Relaxed structures from a DFT study of Fe on W's site beside O on Se's site in free-standing monolayer 2H-WSe2

They can include metastable forms and reference structures, such as a clean host or a free molecule. Learned potentials proposed many of the starting structures, and made any amorphous part.

A slab (FeOSe71W35, charge -1, net moment 3 μB), relaxed in r2SCAN+rVV10:
108
Lattice="19.7951 0 0 -9.8975 17.143 0 0 0 19" pbc="T T F"
Se -0.029 1.983 7.683
Se 3.236 1.902 7.942
Se 16.499 1.938 7.911
Se -1.676 4.795 7.906
Se 1.656 4.789 7.905
Se -0.003 7.647 7.938
Se 9.899 13.288 7.949
Se -4.942 16.171 7.938
Se 4.97 16.193 7.936
Se 6.574 1.902 7.971
Se 9.891 1.906 7.983
Se 13.201 1.911 7.972
Se 4.941 4.754 7.961
Se 8.239 4.754 7.988
Se 11.54 4.758 7.987
Se 14.834 4.773 7.962
Se -3.306 7.631 7.96
Se 3.301 7.626 7.964
Se 6.593 7.611 7.983
Se 9.893 7.608 7.99
Se 13.193 7.615 7.985
Se -4.948 10.471 7.977
Se -1.648 10.487 7.97
Se 1.656 10.489 7.968
Se 4.956 10.48 7.978
Se 8.244 10.46 7.984
Se 11.551 10.458 7.984
Se -6.586 13.311 7.95
Se -3.294 13.33 7.973
Se 0.006 13.341 7.972
Se 3.31 13.341 7.974
Se 6.613 13.339 7.954
Se -8.279 16.156 7.962
Se -1.649 16.193 7.977
Se 1.658 16.198 7.974
Se 8.339 16.215 7.972
Fe 0.073 0.08 9.503
W -1.58 2.857 9.507
W 1.474 2.86 9.511
W 9.9 0.001 9.641
W 16.507 0.043 9.579
W 8.226 2.845 9.645
W 4.898 2.85 9.616
W 11.549 2.852 9.645
W 14.875 2.867 9.616
W -3.298 5.721 9.614
W -0.005 5.722 9.573
W 3.286 5.706 9.613
W 6.578 5.702 9.643
W 13.197 5.71 9.644
W -4.943 8.568 9.643
W -1.649 8.574 9.623
W 1.644 8.575 9.622
W 4.943 8.57 9.64
W -6.591 11.427 9.642
W -3.298 11.427 9.639
W 0.005 11.435 9.634
W 3.305 11.433 9.636
W 6.601 11.442 9.64
W 9.9 11.414 9.642
W 11.544 14.221 9.611
W -4.954 14.285 9.627
W -1.647 14.286 9.637
W 1.657 14.293 9.635
W 4.975 14.303 9.623
W 8.281 14.253 9.612
W -6.608 17.097 9.585
W -3.322 17.138 9.63
W 3.328 17.141 9.626
W 9.891 5.705 9.654
W 8.24 8.559 9.651
W 11.546 8.561 9.652
O -0.016 2.025 10.51
Se 3.138 1.897 11.211
Se 16.605 1.928 11.238
Se -1.618 4.716 11.236
Se 1.597 4.713 11.24
Se -8.341 16.242 11.178
Se 8.396 16.311 11.15
Se 6.543 1.899 11.292
Se 9.891 1.901 11.307
Se 13.233 1.904 11.29
Se 4.908 4.739 11.29
Se 8.228 4.749 11.31
Se 11.55 4.752 11.312
Se 14.868 4.756 11.291
Se -3.284 7.607 11.295
Se -0.002 7.6 11.273
Se 3.28 7.603 11.289
Se 6.581 7.607 11.31
Se 9.892 7.61 11.317
Se 13.204 7.612 11.311
Se -4.944 10.474 11.307
Se -1.643 10.473 11.296
Se 1.652 10.475 11.295
Se 4.951 10.482 11.302
Se 8.242 10.473 11.307
Se 11.552 10.47 11.31
Se -6.6 13.34 11.305
Se -3.303 13.337 11.297
Se 0.007 13.339 11.301
Se 3.32 13.349 11.291
Se 9.898 13.323 11.3
Se 6.624 13.366 11.297
Se -4.981 16.191 11.29
Se -1.66 16.195 11.297
Se 1.672 16.199 11.296
Se 5.009 16.214 11.28

A slab (FeOSe71W35, charge -1, net moment 5 μB), relaxed in r2SCAN+rVV10:
108
Lattice="19.7951 0 0 -9.8975 17.143 0 0 0 19" pbc="T T F"
Se -0.022 2 7.673
Se 3.253 1.898 7.941
Se 16.493 1.928 7.907
Se -1.679 4.801 7.896
Se 1.664 4.799 7.892
Se -0.002 7.65 7.931
Se 6.581 1.905 7.975
Se 9.892 1.909 7.985
Se 13.198 1.912 7.973
Se 4.948 4.757 7.959
Se 8.243 4.758 7.987
Se 11.54 4.762 7.985
Se 14.831 4.773 7.959
Se -3.307 7.632 7.954
Se 3.302 7.627 7.958
Se 6.597 7.615 7.981
Se 9.894 7.616 7.991
Se 13.191 7.62 7.982
Se -4.943 10.468 7.978
Se -1.648 10.487 7.965
Se 1.653 10.488 7.964
Se 4.948 10.474 7.978
Se 8.247 10.472 7.985
Se 11.548 10.472 7.986
Se -6.56 13.299 7.95
Se -3.286 13.331 7.976
Se 0.005 13.339 7.972
Se 3.297 13.338 7.973
Se 6.58 13.317 7.953
Se 9.898 13.341 7.991
Se -8.23 16.146 7.976
Se -4.923 16.175 7.954
Se -1.642 16.194 7.976
Se 1.649 16.197 7.972
Se 4.947 16.194 7.953
Se 8.263 16.18 7.964
W -1.589 2.868 9.498
W 1.499 2.879 9.501
W 9.901 0.002 9.644
W 13.203 0 9.63
W 16.497 0.04 9.586
Fe 0.058 0.262 9.56
W 4.903 2.856 9.618
W 8.23 2.852 9.647
W 11.55 2.858 9.646
W 14.876 2.867 9.615
W -3.299 5.723 9.607
W -0.002 5.725 9.564
W 3.289 5.709 9.608
W 6.583 5.708 9.642
W 13.196 5.714 9.642
W -4.941 8.565 9.64
W -1.649 8.573 9.618
W 1.644 8.574 9.617
W 4.941 8.566 9.639
W -6.584 11.42 9.646
W -3.292 11.425 9.639
W 0.004 11.431 9.633
W 3.297 11.431 9.636
W 6.593 11.43 9.643
W 9.897 11.427 9.647
W -8.177 14.225 9.633
W -4.941 14.279 9.636
W -1.641 14.288 9.64
W 1.65 14.293 9.638
W 4.956 14.289 9.629
W 8.199 14.265 9.625
W -6.585 17.108 9.601
W -3.3 17.14 9.635
W 9.892 5.71 9.653
W 8.24 8.568 9.651
W 11.548 8.57 9.652
O -0.016 2.047 10.507
Se 3.147 1.906 11.219
Se 16.605 1.929 11.239
Se -1.617 4.721 11.227
Se 1.599 4.721 11.235
Se -8.26 16.198 11.231
Se 8.303 16.248 11.207
Se 6.55 1.906 11.295
Se 9.893 1.906 11.308
Se 13.232 1.909 11.291
Se 4.912 4.746 11.289
Se 8.232 4.756 11.31
Se 11.551 4.758 11.312
Se 14.869 4.759 11.287
Se -3.282 7.605 11.291
Se -0.002 7.598 11.266
Se 3.279 7.602 11.287
Se 6.584 7.611 11.309
Se 9.893 7.617 11.315
Se 13.204 7.615 11.309
Se -4.935 10.465 11.307
Se -1.641 10.468 11.295
Se 1.648 10.47 11.295
Se 4.941 10.472 11.303
Se 8.243 10.479 11.311
Se 11.55 10.478 11.313
Se -6.563 13.314 11.327
Se -3.29 13.332 11.302
Se 0.007 13.333 11.303
Se 3.304 13.342 11.297
Se 6.584 13.337 11.314
Se 9.894 13.36 11.282
Se -4.953 16.194 11.295
Se -1.65 16.194 11.305
Se 1.662 16.197 11.303
Se 4.983 16.215 11.277

A slab (FeOSe71W35, charge -1, net moment 3 μB), relaxed in HSE06:
108
Lattice="19.7233 0 0 -9.8616 17.0809 0 0 0 19" pbc="T T F"
Se 0 2.035 7.68
Se 3.253 1.897 7.947
Se 16.47 1.897 7.947
Se -1.666 4.801 7.901
Se 1.666 4.801 7.901
Se 0 7.633 7.943
Se 6.563 1.9 7.981
Se 9.862 1.901 7.993
Se 13.161 1.901 7.981
Se 4.934 4.746 7.968
Se 8.218 4.741 7.996
Se 11.506 4.741 7.996
Se 14.789 4.746 7.968
Se -3.295 7.609 7.97
Se 3.295 7.609 7.97
Se 6.575 7.588 7.993
Se 9.862 7.584 7.999
Se 13.148 7.588 7.993
Se -4.932 10.439 7.986
Se 4.933 10.439 7.986
Se 8.215 10.424 7.995
Se 11.509 10.424 7.995
Se -1.646 10.454 7.978
Se 1.646 10.454 7.978
Se 9.862 13.248 7.961
Se -6.576 13.273 7.976
Se -3.288 13.286 7.985
Se 0 13.293 7.983
Se 3.288 13.286 7.985
Se 6.577 13.273 7.976
Se -8.23 16.114 7.956
Se -4.915 16.121 7.953
Se -1.642 16.135 7.986
Se 1.642 16.135 7.986
Se 4.915 16.121 7.953
Se 8.23 16.114 7.956
Fe 0.001 0.216 9.521
W -1.523 2.89 9.506
W 1.523 2.89 9.506
W 6.564 0 9.637
W 9.862 0.003 9.649
W 13.159 0 9.637
W 4.894 2.849 9.621
W 14.829 2.849 9.621
W -3.283 5.698 9.616
W 0 5.714 9.572
W 3.283 5.698 9.616
W 6.563 5.687 9.648
W 13.16 5.687 9.648
W -4.927 8.541 9.647
W -1.642 8.548 9.627
W 1.642 8.548 9.627
W 4.927 8.541 9.647
W -6.566 11.385 9.649
W -3.289 11.388 9.645
W 0 11.395 9.642
W 3.289 11.388 9.645
W 6.567 11.385 9.649
W 9.862 11.376 9.65
W -4.935 14.242 9.636
W -1.644 14.236 9.646
W 1.644 14.236 9.646
W 4.935 14.242 9.636
W 8.246 14.192 9.625
W 11.477 14.192 9.625
W -6.574 17.043 9.597
W 6.574 17.043 9.597
W 8.207 2.841 9.651
W 11.517 2.841 9.651
W 9.862 5.687 9.659
W 8.216 8.53 9.658
W 11.508 8.53 9.658
O 0 2.07 10.517
Se 3.148 1.9 11.213
Se 16.575 1.9 11.213
Se -1.603 4.719 11.241
Se 1.603 4.718 11.241
Se -8.276 16.185 11.219
Se 8.276 16.186 11.218
Se 6.531 1.899 11.295
Se 9.862 1.898 11.311
Se 13.193 1.899 11.296
Se 4.899 4.731 11.292
Se 8.207 4.737 11.312
Se 11.517 4.737 11.313
Se 14.824 4.731 11.292
Se -3.272 7.582 11.293
Se 0 7.58 11.273
Se 3.273 7.582 11.293
Se 6.563 7.583 11.312
Se 9.862 7.584 11.32
Se 13.16 7.583 11.312
Se -4.927 10.438 11.311
Se -1.641 10.437 11.299
Se 1.642 10.437 11.299
Se 4.927 10.438 11.311
Se 8.213 10.434 11.312
Se 11.51 10.434 11.312
Se -6.587 13.297 11.299
Se -3.295 13.291 11.302
Se 0 13.289 11.307
Se 3.296 13.291 11.302
Se 6.587 13.297 11.299
Se 9.862 13.276 11.31
Se -4.95 16.141 11.293
Se -1.653 16.137 11.303
Se 1.653 16.137 11.303
Se 4.95 16.141 11.293

A slab (FeOSe71W35, charge -1, net moment 5 μB), relaxed in HSE06:
108
Lattice="19.7233 0 0 -9.8616 17.0809 0 0 0 19" pbc="T T F"
Se -0.021 2 7.68
Se 3.241 1.892 7.947
Se 16.43 1.923 7.91
Se -1.673 4.784 7.9
Se 1.659 4.789 7.891
Se -0.003 7.625 7.933
Se 6.558 1.898 7.976
Se 9.857 1.903 7.986
Se 13.149 1.906 7.975
Se 4.931 4.742 7.96
Se 8.213 4.742 7.988
Se 11.498 4.746 7.985
Se 14.777 4.757 7.96
Se -3.294 7.605 7.956
Se 3.291 7.602 7.96
Se 6.573 7.589 7.982
Se 9.858 7.589 7.992
Se 13.143 7.593 7.984
Se -4.923 10.43 7.979
Se -1.641 10.45 7.967
Se 4.93 10.436 7.979
Se 8.217 10.433 7.986
Se 11.507 10.434 7.987
Se 1.647 10.451 7.965
Se -6.533 13.249 7.952
Se -3.272 13.281 7.977
Se 0.005 13.291 7.974
Se 3.285 13.29 7.975
Se 6.553 13.266 7.954
Se 9.861 13.29 7.992
Se -8.191 16.085 7.977
Se -4.898 16.114 7.953
Se -1.634 16.135 7.978
Se 1.643 16.138 7.973
Se 4.926 16.135 7.954
Se 8.223 16.115 7.964
W -1.588 2.859 9.499
W 1.496 2.883 9.501
W 9.866 0.003 9.641
W 13.153 0 9.628
W 16.43 0.042 9.586
Fe 0.036 0.247 9.558
W 4.889 2.848 9.616
W 8.202 2.842 9.644
W 11.507 2.849 9.643
W 14.819 2.859 9.612
W -3.287 5.704 9.605
W 0 5.708 9.562
W 3.278 5.69 9.606
W 6.56 5.688 9.639
W 13.147 5.694 9.639
W -4.923 8.534 9.638
W -1.643 8.543 9.616
W 1.638 8.545 9.615
W 4.924 8.536 9.637
W 8.211 8.537 9.649
W 11.506 8.539 9.65
W -6.558 11.377 9.644
W -3.279 11.383 9.637
W 0.005 11.391 9.631
W 3.285 11.39 9.635
W 6.568 11.387 9.641
W 9.862 11.383 9.645
W -8.147 14.17 9.63
W -4.919 14.227 9.633
W -1.634 14.236 9.638
W 1.644 14.242 9.636
W 4.937 14.236 9.627
W 8.166 14.207 9.624
W -6.546 17.042 9.6
W -3.286 17.077 9.633
W 9.857 5.69 9.65
O -0.011 2.045 10.5
Se 3.14 1.901 11.21
Se 16.539 1.924 11.235
Se -1.613 4.707 11.222
Se 1.596 4.712 11.233
Se -8.223 16.138 11.223
Se 8.259 16.18 11.208
Se 6.528 1.899 11.289
Se 9.858 1.9 11.302
Se 13.182 1.903 11.285
Se 4.896 4.731 11.284
Se 8.202 4.739 11.304
Se 11.509 4.742 11.306
Se 14.814 4.744 11.281
Se -3.27 7.579 11.286
Se -0.003 7.573 11.261
Se 3.268 7.576 11.281
Se 6.56 7.584 11.304
Se 9.858 7.589 11.31
Se 13.156 7.587 11.304
Se -4.916 10.426 11.302
Se -1.634 10.43 11.29
Se 1.643 10.432 11.29
Se 4.923 10.434 11.298
Se 8.213 10.44 11.306
Se 11.509 10.44 11.307
Se -6.538 13.265 11.32
Se -3.276 13.283 11.297
Se 0.007 13.285 11.298
Se 3.292 13.294 11.292
Se 6.557 13.286 11.31
Se 9.858 13.309 11.275
Se -4.927 16.132 11.293
Se -1.642 16.135 11.299
Se 1.656 16.139 11.298
Se 4.961 16.157 11.272

A slab (FeOSe71W35, charge -1, net moment 3 μB), relaxed in HSE06:
108
Lattice="19.7233 0 0 -9.8616 17.0809 0 0 0 19" pbc="T T F"
Se -0.001 2.034 7.679
Se 3.252 1.896 7.946
Se 16.47 1.897 7.947
Se -1.667 4.801 7.901
Se 1.665 4.801 7.901
Se -0.001 7.632 7.943
Se 6.562 1.9 7.981
Se 9.861 1.9 7.993
Se 13.16 1.9 7.981
Se 4.933 4.745 7.968
Se 8.217 4.741 7.996
Se 11.504 4.741 7.996
Se 14.788 4.745 7.968
Se -3.296 7.608 7.97
Se 3.295 7.608 7.97
Se 6.575 7.588 7.993
Se 9.861 7.583 7.999
Se 13.147 7.588 7.993
Se -4.933 10.438 7.986
Se 4.932 10.438 7.986
Se 8.214 10.424 7.995
Se 11.508 10.424 7.996
Se -1.647 10.454 7.978
Se 1.646 10.454 7.978
Se 9.861 13.247 7.961
Se -6.577 13.273 7.977
Se -3.289 13.285 7.985
Se -0.001 13.292 7.983
Se 3.287 13.285 7.985
Se 6.576 13.273 7.976
Se -8.23 16.114 7.956
Se -4.915 16.12 7.953
Se -1.642 16.134 7.986
Se 1.641 16.134 7.986
Se 4.914 16.12 7.953
Se 8.229 16.114 7.956
Fe -0.001 0.215 9.521
W -1.523 2.89 9.506
W 1.522 2.889 9.505
W 6.563 0 9.637
W 9.861 0.002 9.649
W 13.158 0 9.637
W 4.894 2.849 9.621
W 14.828 2.849 9.621
W -3.284 5.698 9.616
W -0.001 5.714 9.572
W 3.282 5.697 9.616
W 6.562 5.686 9.648
W 13.159 5.686 9.648
W -4.928 8.541 9.648
W -1.642 8.547 9.627
W 1.641 8.547 9.627
W 4.926 8.541 9.647
W -6.567 11.384 9.65
W -3.29 11.387 9.646
W -0.001 11.394 9.642
W 3.288 11.387 9.645
W 6.566 11.385 9.649
W -4.935 14.241 9.636
W -1.645 14.235 9.646
W 1.643 14.235 9.645
W 4.934 14.241 9.636
W 8.245 14.192 9.625
W 11.477 14.192 9.625
W -6.575 17.043 9.597
W 6.574 17.043 9.597
W 8.206 2.841 9.651
W 11.516 2.841 9.651
W 9.861 5.687 9.659
W 8.215 8.529 9.658
W 11.507 8.529 9.658
W 9.861 11.376 9.65
O -0.001 2.069 10.517
Se 3.147 1.899 11.213
Se 16.575 1.899 11.213
Se -1.604 4.718 11.24
Se 1.602 4.718 11.24
Se -8.277 16.186 11.219
Se 8.275 16.186 11.219
Se 6.53 1.898 11.295
Se 9.861 1.897 11.311
Se 13.192 1.898 11.295
Se 4.899 4.731 11.292
Se 8.206 4.736 11.313
Se 11.516 4.736 11.313
Se 14.823 4.731 11.292
Se -3.273 7.582 11.293
Se -0.001 7.579 11.272
Se 3.272 7.581 11.292
Se 6.562 7.582 11.312
Se 9.861 7.584 11.321
Se 13.159 7.582 11.313
Se -4.928 10.438 11.312
Se -1.642 10.436 11.3
Se 1.641 10.436 11.299
Se 4.927 10.438 11.311
Se 8.212 10.434 11.312
Se 11.509 10.434 11.312
Se -6.588 13.297 11.3
Se -3.296 13.29 11.302
Se -0.001 13.288 11.307
Se 3.295 13.29 11.302
Se 6.586 13.297 11.299
Se 9.861 13.276 11.311
Se -4.951 16.141 11.293
Se -1.654 16.136 11.303
Se 1.652 16.136 11.303
Se 4.95 16.141 11.293

A slab (FeOSe71W35, charge -2, net moment 4 μB), relaxed in r2SCAN+rVV10:
108
Lattice="19.7951 0 0 -9.8975 17.143 0 0 0 19" pbc="T T F"
Se -0.03 1.996 7.682
Se 16.495 1.929 7.919
Se -1.678 4.799 7.906
Se 1.658 4.792 7.906
Se -0.003 7.647 7.943
Se 4.952 16.193 7.947
Se 8.276 16.195 7.944
Se 3.24 1.894 7.954
Se 6.575 1.902 7.978
Se 9.89 1.907 7.988
Se 13.199 1.911 7.977
Se 4.94 4.754 7.967
Se 8.238 4.757 7.992
Se 11.54 4.761 7.99
Se 14.835 4.774 7.966
Se -3.305 7.632 7.964
Se 3.3 7.626 7.968
Se 6.593 7.615 7.988
Se 9.893 7.615 7.994
Se 13.193 7.62 7.989
Se -4.943 10.471 7.981
Se -1.647 10.486 7.974
Se 1.654 10.487 7.972
Se 4.952 10.479 7.981
Se 8.246 10.471 7.99
Se 11.551 10.469 7.989
Se -6.579 13.308 7.963
Se -3.29 13.328 7.979
Se 0.006 13.338 7.977
Se 3.305 13.338 7.978
Se 6.606 13.335 7.967
Se 9.9 13.316 7.967
Se -8.236 16.145 7.952
Se -4.928 16.172 7.952
Se -1.645 16.19 7.981
Se 1.652 16.195 7.977
Fe 0.049 0.187 9.519
W -1.583 2.87 9.508
W 1.48 2.873 9.514
W 9.9 0 9.646
W 16.495 0.03 9.585
W 8.227 2.848 9.649
W 4.901 2.851 9.623
W 11.548 2.855 9.649
W 14.873 2.869 9.619
W -3.297 5.724 9.617
W -0.005 5.724 9.577
W 3.286 5.708 9.618
W 6.578 5.706 9.647
W 13.197 5.713 9.647
W -4.941 8.57 9.646
W -1.648 8.574 9.627
W 1.643 8.575 9.627
W 4.94 8.571 9.645
W -6.581 11.422 9.648
W -3.294 11.425 9.644
W 0.005 11.432 9.639
W 3.301 11.431 9.641
W 6.592 11.438 9.646
W 9.9 11.427 9.647
W 11.563 14.234 9.625
W -4.942 14.28 9.636
W -1.644 14.283 9.643
W 1.653 14.29 9.641
W 4.961 14.298 9.63
W 8.264 14.269 9.621
W -6.597 17.087 9.599
W -3.305 17.137 9.637
W 3.312 17.139 9.631
W 9.891 5.71 9.656
W 8.24 8.565 9.654
W 11.546 8.568 9.655
O -0.018 2.042 10.515
Se 3.14 1.894 11.215
Se 16.603 1.922 11.236
Se -1.619 4.719 11.243
Se 1.598 4.718 11.247
Se -8.281 16.214 11.23
Se 8.326 16.277 11.212
Se 6.547 1.9 11.298
Se 9.891 1.903 11.31
Se 13.231 1.906 11.293
Se 4.909 4.741 11.295
Se 8.229 4.753 11.312
Se 11.55 4.756 11.314
Se 14.867 4.758 11.294
Se -3.284 7.608 11.299
Se -0.003 7.599 11.277
Se 3.28 7.604 11.294
Se 6.582 7.611 11.312
Se 9.892 7.616 11.318
Se 13.203 7.615 11.312
Se -4.938 10.471 11.313
Se -1.641 10.471 11.301
Se 1.651 10.473 11.301
Se 4.947 10.48 11.308
Se 8.243 10.481 11.31
Se 11.551 10.478 11.313
Se -6.589 13.33 11.312
Se -3.296 13.333 11.305
Se 0.008 13.335 11.306
Se 3.313 13.345 11.298
Se 9.897 13.343 11.3
Se 6.614 13.36 11.3
Se -4.96 16.19 11.297
Se -1.653 16.191 11.304
Se 1.666 16.196 11.303
Se 4.991 16.215 11.283

A slab (FeOSe71W35, charge -2, net moment 4 μB), relaxed in r2SCAN+rVV10:
108
Lattice="19.7951 0 0 -9.8975 17.143 0 0 0 19" pbc="T T F"
Se -0.001 1.951 7.677
Se 3.273 1.929 7.924
Se 16.521 1.928 7.924
Se -1.662 4.779 7.909
Se 1.662 4.778 7.91
Se 0 7.642 7.943
Se -6.588 13.322 7.949
Se 6.588 13.322 7.95
Se -4.949 16.181 7.934
Se 4.95 16.181 7.935
Se 6.586 1.906 7.978
Se 9.897 1.906 7.991
Se 13.208 1.906 7.977
Se 4.953 4.767 7.966
Se 8.247 4.758 7.995
Se 11.547 4.758 7.995
Se 14.842 4.767 7.966
Se -3.301 7.626 7.966
Se 3.301 7.626 7.967
Se 6.598 7.617 7.991
Se 9.897 7.613 7.999
Se 13.198 7.617 7.991
Se -4.949 10.474 7.984
Se -1.65 10.486 7.974
Se 1.651 10.486 7.974
Se 4.949 10.474 7.985
Se 8.244 10.465 7.991
Se 11.551 10.465 7.991
Se -3.297 13.334 7.979
Se 0 13.339 7.978
Se 3.297 13.334 7.979
Se 9.898 13.303 7.959
Se -8.283 16.178 7.957
Se -1.652 16.194 7.981
Se 1.652 16.194 7.98
Se 8.285 16.178 7.958
Fe -0.001 0.043 9.501
W -1.536 2.844 9.509
W 1.534 2.844 9.51
W 3.313 0.015 9.579
W 9.898 0 9.647
W 16.482 0.015 9.581
W 4.911 2.862 9.619
W 14.883 2.861 9.618
W -3.288 5.712 9.616
W 0 5.717 9.576
W 3.288 5.712 9.616
W 6.589 5.71 9.65
W 13.206 5.71 9.649
W -4.94 8.568 9.647
W -1.645 8.573 9.627
W 1.646 8.572 9.627
W 4.94 8.568 9.648
W -6.591 11.438 9.646
W -3.298 11.429 9.643
W 0 11.433 9.64
W 3.298 11.429 9.643
W 6.591 11.438 9.646
W 9.898 11.422 9.645
W 8.24 14.24 9.608
W 11.555 14.24 9.609
W -4.959 14.292 9.627
W -1.649 14.289 9.642
W 1.65 14.289 9.642
W 4.96 14.292 9.627
W -3.323 17.134 9.632
W 3.323 17.134 9.632
W 8.237 2.85 9.651
W 11.558 2.85 9.651
W 9.898 5.707 9.661
W 8.244 8.565 9.659
W 11.552 8.565 9.658
O -0.002 1.989 10.491
Se 3.171 1.916 11.228
Se 16.623 1.916 11.228
Se -1.606 4.703 11.239
Se 1.606 4.703 11.239
Se -8.355 16.277 11.157
Se 8.355 16.278 11.158
Se 6.552 1.9 11.294
Se 9.897 1.901 11.312
Se 13.242 1.9 11.294
Se 4.917 4.75 11.293
Se 14.878 4.75 11.293
Se 8.236 4.752 11.317
Se 11.559 4.752 11.317
Se -3.279 7.601 11.296
Se 0 7.594 11.275
Se 3.279 7.601 11.297
Se 6.585 7.613 11.316
Se 9.898 7.615 11.323
Se 13.21 7.613 11.316
Se -4.945 10.478 11.309
Se -1.647 10.471 11.301
Se 1.647 10.471 11.301
Se 4.945 10.478 11.31
Se 8.243 10.48 11.312
Se 11.552 10.48 11.312
Se -3.309 13.342 11.298
Se 0 13.337 11.307
Se 3.309 13.342 11.299
Se 9.898 13.343 11.289
Se -6.604 13.354 11.308
Se 6.605 13.355 11.308
Se -4.993 16.202 11.29
Se -1.665 16.196 11.302
Se 1.666 16.196 11.302
Se 4.992 16.202 11.29

A slab (FeOSe71W35, charge -2, net moment 6 μB), relaxed in r2SCAN+rVV10:
108
Lattice="19.7951 0 0 -9.8975 17.143 0 0 0 19" pbc="T T F"
Se -0.001 1.968 7.668
Se 3.286 1.921 7.922
Se 16.509 1.92 7.921
Se -1.667 4.784 7.899
Se 1.668 4.783 7.9
Se 0 7.644 7.936
Se -6.558 13.305 7.946
Se 6.558 13.305 7.946
Se 6.592 1.907 7.98
Se 9.897 1.909 7.993
Se 13.203 1.907 7.98
Se 4.957 4.767 7.965
Se 8.249 4.762 7.993
Se 11.546 4.762 7.993
Se 14.839 4.767 7.965
Se -3.302 7.626 7.959
Se 3.302 7.625 7.96
Se 6.601 7.622 7.988
Se 9.898 7.621 8
Se 13.194 7.622 7.987
Se -4.942 10.47 7.984
Se -1.649 10.485 7.968
Se 1.649 10.485 7.968
Se 4.942 10.47 7.984
Se 8.248 10.481 7.991
Se 11.547 10.481 7.991
Se -3.287 13.334 7.979
Se 0 13.337 7.977
Se 3.288 13.334 7.98
Se 9.898 13.365 8.007
Se -8.234 16.163 7.97
Se -4.932 16.184 7.953
Se -1.644 16.194 7.978
Se 1.644 16.193 7.978
Se 4.933 16.184 7.953
Se 8.237 16.163 7.971
W -1.558 2.857 9.503
W 1.556 2.857 9.504
W 3.324 0.019 9.593
W 9.898 -0.001 9.649
W 16.472 0.019 9.594
Fe 0.001 0.249 9.558
W 4.914 2.861 9.62
W 14.881 2.861 9.619
W -3.287 5.714 9.61
W 0 5.716 9.566
W 3.288 5.714 9.611
W 6.593 5.715 9.647
W 13.203 5.715 9.647
W -4.938 8.563 9.643
W -1.646 8.572 9.62
W 1.646 8.572 9.621
W 4.938 8.563 9.644
W -6.583 11.429 9.648
W -3.29 11.427 9.642
W 0 11.428 9.637
W 3.29 11.427 9.642
W 6.584 11.43 9.649
W -8.154 14.251 9.63
W -4.945 14.282 9.635
W -1.643 14.289 9.644
W 1.643 14.289 9.644
W 4.946 14.281 9.635
W 8.153 14.251 9.631
W -3.3 17.135 9.637
W 3.3 17.135 9.636
W 8.238 2.856 9.652
W 11.557 2.856 9.652
W 9.898 5.713 9.659
W 8.243 8.576 9.657
W 11.553 8.576 9.657
W 9.898 11.436 9.651
O -0.002 2.024 10.509
Se 3.177 1.922 11.235
Se 16.618 1.922 11.235
Se -1.606 4.709 11.232
Se 1.606 4.709 11.232
Se -8.277 16.226 11.213
Se 8.277 16.227 11.213
Se 6.558 1.905 11.296
Se 9.898 1.906 11.312
Se 13.237 1.905 11.296
Se 4.919 4.754 11.289
Se 8.237 4.759 11.316
Se 11.558 4.759 11.316
Se 14.877 4.754 11.289
Se -3.277 7.6 11.292
Se 0 7.592 11.267
Se 3.277 7.6 11.292
Se 6.587 7.617 11.314
Se 9.898 7.623 11.319
Se 13.209 7.617 11.314
Se -4.934 10.468 11.307
Se -1.643 10.465 11.299
Se 1.643 10.465 11.299
Se 4.935 10.468 11.308
Se 8.245 10.489 11.316
Se 11.55 10.489 11.315
Se -6.562 13.324 11.331
Se -3.294 13.337 11.303
Se 0 13.33 11.307
Se 3.294 13.337 11.303
Se 6.563 13.324 11.332
Se 9.898 13.386 11.269
Se -4.967 16.204 11.291
Se -1.655 16.194 11.31
Se 1.655 16.194 11.31
Se 4.967 16.204 11.291
